First-principles data

HSE run on ferroelectric orthorhombic HfO2, titanium substitutional on hafnium complexed with a fluorine substitutional on oxygen (Ti_Hf–F_O), charge -1, spin 1, on the O site with 3 Hf at a mean 2.10 Å, about C1 symmetry, nucleus: Ti with 6 O at 2.16 to 2.39 Å and 1 F at 2.20 Å, part of the defect and with the most spin (remark: the electron may be partly the host's own) finished: N↑ − N↓ in the atom's Voronoi cell = 1.675 electrons, atomic s spin population ρs (PAW sphere) = 0.007 electrons, p-projected spin magnetization within the atom's PAW sphere = 0.010 electrons, integrated d spin density inside the atomic PAW sphere = 1.581 electrons